r²SCAN run on Ba3MnIr3O14 (Cm) finished: net magnetization = 0.00 μ_B/atom